Simulation summary

At the DFT-r2SCAN level, Ti4BTe2 (I4/m) shows a mean atomic volume of 17.8 Å³/atom. According to DFT-r2SCAN, TiY2Si2 (P4/mbm) has a net magnetic moment μ of 0.00 Bohr magnetons per atom.